DFT results

amorphous In-Ga-Zn oxide (In:Ga:Zn = 5:1:6), O atom (bonded to 4 In; 3.20 Å from the defect) at an O vacancy with one H 2.1 Å away (charge -1; as H on metal; the missing O was bonded to 2 In and 2 Zn; the metals nearest to the vacant site are In at 1.4 Å, Zn at 2.2 Å, Zn at 2.6 Å, Zn at 2.7 Å and In at 2.7 Å) by HSE06 on r2SCAN geometries (remark: such values missed their lab check; a learned potential made the glass; the structure isn't a minimum in HSE06; it may ionize in a larger cell; metals trap two of the electrons, and in HSE06 such forms are almost never as stable as charge +1) → ¹⁷O quadrupolar coupling constant C_Q 4.38 MHz
polar orthorhombic (Pca21) Hf0.5Zr0.5O2 with Ti on 12.5% of the cation sites, clamped to the polar phase's (001) plane at +2% biaxial strain, in its own lowest orientation, one quasi-random Hf14Zr14Ti4O64 cell by r²SCAN (remark: not checked against measurements) → smallest of the three pseudocubic lattice parameters 4.978 Å, middle pseudocubic lattice parameter 5.109 Å, maximum pseudocubic lattice parameter 5.371 Å
reaction Ru(hfac)2(CO)2* → Ru(hfac)(CO)2* + hfac* on Ru(0001) precovered with 5.0 O per nm², 1.59 nm² cell, hfac: hexafluoroacetylacetonate by r2SCAN+rVV10//rev-vdW-DF2 (remark: the same calculation in rev-vdW-DF2 missed its lab check on clean surfaces' barriers; the barrier may be too high, as the path starts above the reactants' lowest state; DFT didn't follow the whole path) → activation energy (E$_{a}$) relative to the adsorbed reactant state 1.23 eV
clean amorphous Al$_{2}$O$_{3}$, N atom (bonded to 3 H, and to Al of the surface) of intact adsorbed NH3, areal coverage of 0.90 per square nanometer by r2SCAN on r2SCAN+rVV10 geometries (remark: one small patch, and a learned potential made the glass) → Q$_{Bader}$ of N (ground state) -1.34 e, Bader charge on core-ionised N, counting the hole's positive charge -1.42 e, Bader electrons gained by the adsorbate upon core-hole creation (overestimates the charge transfer) 0.12
reaction AlI* → Al* + I* on Al-terminated Al3Ta(110) precovered with 17.2 Al per nm², periodic surface cell of 1.4 square nanometres by r2SCAN+rVV10//rev-vdW-DF2 (remark: this method puts whole depositions too far uphill) → ΔE$_{rxn}$ (species adsorbed separately) 0.21 eV
gas-phase ion-pair formation e⁻ + IrCp(vtms)(CO) → Ir(vtms)(CO)⁺ (rearranged) + Cp⁻ + e⁻, vtms: vinyltrimethylsilane by r2SCAN-D4//ωB97X-D3(BJ) (remark: not checked against measurements) → thermochemical onset at 0 K 8.85 eV
silylation channel of the gas-phase ZrF$_{4}$ + SiH$_{2}$Cl$_{2}$ reaction leading to Zr(SiHCl$_{2}$)F$_{3}$ + HF by r2SCAN-D4//ωB97X-D3(BJ) (remark: not checked against measurements; the saddle lies below the separated products) → enthalpy barrier at 298 K with respect to the free reactants on the singlet potential energy surface 187.3 kJ mol⁻¹
excess Be atom in non-crystalline Ta$_{4}$N, geometry-optimized from the largest cavities, site average by RPBE on r2SCAN geometries (remark: not checked against measurements; a learned potential made the glass) → formation energy in the Be-rich limit (bulk Be reference) -0.69 eV